wurtzite ZnO, N–Li complex ($\mathrm{N_{O}}$–$\mathrm{Li_{Zn}}$), charge -1, spin 1/2, about C3v symmetry, nucleus: Li with 3 O at 1.92 Å and 1 N at 2.32 Å, part of the defect, 2.32 Å from the atom with the most spin; HSE; principal ⁷Li hyperfine value (smallest in size): 4.38 MHz; principal ⁷Li hyperfine value (middle in size): 4.38 MHz; principal ⁷Li hyperfine value (largest in size): 14.7 MHz